DFT results

Mo (bcc) sigma-5 (310)[001] symmetric tilt boundary containing Mn, on a Mo site at a distance of 2.1 Å from the grain boundary plane, 1 solute atom per 0.78 nm² of boundary by r²SCAN (remark: this method missed its lab check) => energy change on moving the solute from a substitutional site in bulk Mo to the segregation site -0.07 eV